When Mg3Y3AgZn2 in P-62m, No. 189 is calculated with SevenNet-l3i5 (machine-learned potential) (remark: doubtful: it relaxed to a cell whose proportions differ from the given one's by over 8%), the mean atomic volume is 23.2 A^3/atom.

When BaSrMg2In6 in C222, No. 21 is calculated with PET-OMat-S (machine-learned potential), the mean atomic volume is 29.6 A^3/atom.

We ran MACE-MPA-0 (machine-learned potential) on WMoCrC3 in P3m1, No. 156 and found that its mean atomic volume is 9.7 A^3/atom.

We ran DFT (PBEsol) on Au3Ag2 in I4/mmm, No. 139 and found that its mean atomic volume is 16.8 A^3/atom.

We ran r2SCAN meta-GGA on Ru2Co3Al5 in P4/mmm, No. 123 and found that its mean atomic volume is 12.1 A^3/atom.

We ran r2SCAN-L on Cu4Ge in I4/m, No. 87 and found that its mean atomic volume is 12.5 A^3/atom.

When Ga5N2P2Sb in R3m is calculated with DFT (PBEsol), the mean atomic volume is 17.9 A^3/atom.

We ran DFT (PBEsol) on CrMn5 in Amm2 and found that its mean atomic volume is 10.5 A^3/atom.